Calculated properties

PET-OMat-S (machine-learned potential) run on trigonal Ga3AlP2Sb2 (P3m1, trigonal), +1% uniaxial deformation along [11-20] (remark: without LO-TO splitting) finished: maximum zone-center phonon frequency (no LO-TO splitting) = 400 cm^-1
rVV10 run on triclinic As2OSeS (P1, triclinic) finished: E_f = -0.51 eV per atom
LDA run on rhombohedral Tl2Ga2SSe3 (R3m, rhombohedral) finished: volume per atom = 25.4 Å^3/atom
HSE06 run on rhombohedral MnRu2Al (R-3m, rhombohedral) finished: calculated bandgap energy = 0.00 eV